Computed values

Within r²SCAN, (110) cleavage of nickel monosilicide (NiSi) (#62) (MnP-type structure, axes b < a < c, a corrugated cut whose sides interlock by 0.40 Å, with Si outermost on both sides) is found to have a longitudinal elastic constant normal to the plane of 336 GPa.